We ran DFT-PBEsol on Lu$_{3}$Pt$_{2}$NiBi$_{3}$ (Imm2) and found that its cell volume per atom is 22.8 Å³/atom. We ran rev-vdW-DF2 on a freestanding sheet of MgPbO$_{2}$ (P4mm) (layer count 4) (remark: doubtful) and found that its EA is 2.54 eV. When RuIr(110) surface (P4/mmm) (film thickness 11.4 Å) is calculated with DFT-PBEsol, the work function is 5.38 eV. We ran DFT (LDA) on SbP$_{2}$ (P2$_{1}$/m) and found that its D(E) averaged from about 0.2 eV below to about 0.2 eV above E$_{F}$ is 0.392 states/eV per atom. We ran DFT (LDA) on the (110) surface of KHg2 (Imma) (4.3 Å film) and found that its D(E) averaged from about 0.2 eV below to about 0.2 eV above E$_{F}$ is 0.590 states/eV per atom. When a sulfur-on-antimony substitution (S$_{\mathrm{Sb}}$) (next to 3 Al and 1 In) in ordered In$_{0.5}$Al$_{0.5}$Sb (R3m) (substituted fraction x = 1/14) is calculated with DFT-PBEsol, the substitution energy E$_{sub}$ is 0.01 eV. When GeAs (I4mm) is calculated with PET-MAD-S 1.6 (machine-learned potential), the E$_{form}$ is 0.10 eV atom⁻¹. We ran DFT-PBEsol on a neutral titanium-on-hafnium antisite (Ti$_{\mathrm{Hf}}$) in HfZr$_{2}$TiN$_{4}$ (P2/m) (32-atom simulation cell, with respect to the elemental phases) and found that its defect formation enthalpy ΔH$_{f}$ is 0.14 eV. When YScAlN$_{3}$(11$\bar{2}$0) surface (P3m1) (film thickness 6.3 Å) is calculated with DFT-PBE (remark: doubtful: it includes the strain energy of another functional's geometry), the surface energy γ is 1.79 J m⁻². We ran DFT-PBE on scheelite ZrGeO$_{4}$(001) surface (film thickness 13.2 Å) and found that its E$_{vac}$ − E$_{VBM}$ is 7.51 eV. We ran PBEsol+D3 on a freestanding sheet of ordered SnS$_{0.5}$Se$_{1.5}$ (Cm) (layer count 2) (remark: doubtful) and found that its EA is 5.27 eV. When L12 Co$_{3}$Al is calculated with DFT-PBE (remark: doubtful: it includes the strain energy of another functional's geometry), the E$_{form}$ is -0.16 eV atom⁻¹. When CuS(001) surface (Cmcm) (film thickness 21.1 Å) is calculated with DFT (LDA), the D(E) averaged from about 0.2 eV below to about 0.2 eV above E$_{F}$ is 0.223 states/eV per atom. We ran DFT-PBEsol on the (10-10) surface of wurtzite MgTe (P63mc) (16.0 Å film) and found that its E$_{vac}$ − E$_{VBM}$ is 5.95 eV. We ran DFT (LDA) on Fe2SbAsS2 (Pc) (remark: doubtful: it includes the strain energy of another functional's geometry) and found that its E$_{form}$ is -0.55 eV atom⁻¹. When ordered Sc$_{0.6}$Ga$_{0.4}$N (C2/m) is calculated with DFT-PBEsol, the cell volume per atom is 10.6 Å³/atom.